Calculated properties

cubic BN, substitutional manganese impurity at the boron site (MnB), charge -1, spin 5/2, about Td symmetry, nucleus: Mn with 4 N at 1.86 Å, part of the defect and with the most spin by PBEsol on HSE06 geometries (remark: not checked against measurements) => e²Qq/h (⁵⁵Mn) 0.00 MHz